First-principles data

1. methylated silica glass (SiCOH) with three Si atoms for every two methyl groups (simulation cell Si$_{27}$C$_{18}$O$_{45}$H$_{54}$), reaction Si-O + CH3OH → Si-OCH3 + H-O of one molecule with one Si-O bond, TS structure for a 1.62 Å scissile bond chosen as representative, where the attacked silicon has 4 O ligands and the leaving oxygen binds 2 Si at 139° to the bond: r2SCAN+rVV10 (remark: the glass is a bond-switching model) imaginary normal-mode frequency with the remainder of the glass matrix immobilized 697 cm-1, d(Si–O) between the attacked and leaving atoms 1.95 Å, separation between the Si under attack and the incoming molecule's O 1.81 Å, O–H distance (O from the molecule, H the transferred atom) 1.20 Å, internuclear distance r from the migrating H to the leaving-group O 1.20 Å
2. BPSG with an atomic ratio B:P:Si = 3:2:14 (modeled as Si$_{28}$B$_6$P$_4$O$_{75}$), reaction Si-O + H2 → Si-H + H-O of one molecule with one Si-O bond, TS structure for a 1.62 Å scissile bond chosen as representative, where the attacked silicon has 4 O ligands and the leaving oxygen binds 2 Si at 143° to the bond: r2SCAN+rVV10 (remark: the glass is a bond-switching model; a higher saddle may lie on the way) imaginary normal-mode frequency with the remainder of the glass matrix immobilized 718 cm-1, d(Si–O) between the attacked and leaving atoms 1.84 Å, Si···H separation of the attacked centre and the guest molecule's attacking atom 1.63 Å, distance between the attacking H of the molecule and the transferred H 1.24 Å, internuclear distance r from the migrating H to the leaving-group O 1.07 Å